Computed values

Compound  System  Theory  Remark  Shortest bond length S-Zn [Å]  Longest bond length S-Zn [Å]  Hydrogen-bond length from H to its acceptor (accepted from O) [Å]
zinc-blende ZnS(110) at 1 ML H2S (one per top Zn), a third of it split into SH and H  surface S atom (bonded to 3 Zn; accepting an H bond from O; 2.0 Å below the adsorbate-free surface's top heavy atom) beside reacted atomic O (turned into OH (with H from the slab, on S)), surface coverage 0.82 nm⁻²  r²SCAN+rVV10  the surface is metastable, as it has a lower form; other products may be lower  2.30  2.33  1.98